Simulation summary

[r2SCAN] YMnGa4 (space group Pmma): density of states at the Fermi energy = 0.35 per eV per atom
[r2SCAN] KCoTaSe3 (space group No. 11): density of states at the Fermi energy = 0.14 per eV per atom
[r2SCAN] Hf4Cu2S (space group No. 12): density of states at the Fermi energy = 0.64 per eV per atom
[r2SCAN] ZnZrTe2 (space group Amm2): density of states at the Fermi energy = 0.13 per eV per atom
[r2SCAN] Ta14NbW (space group No. 65): density of states at the Fermi energy = 1.13 per eV per atom
[r2SCAN] Ti3PtAl2N (space group No. 227): density of states at the Fermi energy = 0.38 per eV per atom
[r2SCAN] Zr2Ag (space group P4/nmm): density of states at the Fermi energy = 1.03 per eV per atom
[r2SCAN] Sr3AgIn3 (space group C2/m): density of states at the Fermi energy = 0.63 per eV per atom
[r2SCAN+rVV10] RbCe2S6 (space group No. 71): density of states at the Fermi energy = 0.52 per eV per atom
[r2SCAN] BaRhZn4 (space group No. 51): density of states at the Fermi energy = 0.50 per eV per atom
[r2SCAN] Rh2InGe (space group No. 59): density of states at the Fermi energy = 0.35 per eV per atom
[r2SCAN] LaCo2Al2B (space group No. 123): density of states at the Fermi energy = 0.42 per eV per atom
[r2SCAN+rVV10] RaLaCl4 (space group No. 15): density of states at the Fermi energy = 0.057 per eV per atom
[r2SCAN] TlAgCd2F8 (space group No. 47): density of states at the Fermi energy = 0.11 per eV per atom
[r2SCAN] Ti8Mo2Mn (space group No. 12): density of states at the Fermi energy = 1.05 per eV per atom
[r2SCAN] ordered Sc3Ga0.25Al0.75 (space group No. 123): density of states at the Fermi energy = 0.75 per eV per atom
[r2SCAN] La2Ga6Sn (space group P-3m1): density of states at the Fermi energy = 0.37 per eV per atom
[r2SCAN] LaMg2Zn3 (space group No. 191): density of states at the Fermi energy = 0.40 per eV per atom
[r2SCAN] Cu8Ga2Si (space group C2/m): density of states at the Fermi energy = 0.25 per eV per atom
[r2SCAN] Eu2O2Te (space group No. 139): density of states at the Fermi energy = 1.03 per eV per atom
[r2SCAN] YbAu2 (space group No. 139): density of states at the Fermi energy = 1.49 per eV per atom
[r2SCAN] LaYAu3 (space group No. 63): density of states at the Fermi energy = 0.79 per eV per atom
[r2SCAN] TmAlGe (space group No. 63): density of states at the Fermi energy = 0.25 per eV per atom
[r2SCAN] La5Ga2Sn5 (space group No. 12): density of states at the Fermi energy = 0.47 per eV per atom
[r2SCAN] Sc5AuSb2 (space group No. 55): density of states at the Fermi energy = 0.73 per eV per atom
[r2SCAN] Rh2AuGa2 (space group No. 127): density of states at the Fermi energy = 0.42 per eV per atom
[r2SCAN] MoPt2Si3 (space group No. 26): density of states at the Fermi energy = 0.18 per eV per atom
[r2SCAN] La2Sc2O5 (space group No. 74): density of states at the Fermi energy = 0.044 per eV per atom
[r2SCAN] Zr2AuAl2 (space group No. 127): density of states at the Fermi energy = 0.27 per eV per atom
[r2SCAN] MoMnPd4 (space group No. 123): density of states at the Fermi energy = 0.43 per eV per atom
[r2SCAN+rVV10] Sn6AsSe3S2 (space group No. 12): density of states at the Fermi energy = 0.28 per eV per atom
[r2SCAN] Ca4Pt2Cu (space group No. 166): density of states at the Fermi energy = 0.39 per eV per atom